DFT results

1. MgIn2GeN4 (space group I-42m): HSE06 calculated band gap 1.95 eV
2. Zr3In5Te2 (space group I4/mmm): r2SCAN calculated band gap 0.00 eV
3. HfGa5La5SrO18 (space group P3): HSE06 calculated band gap 5.71 eV
4. BaB2F8 (space group P-4n2): HSE06 calculated band gap 10.06 eV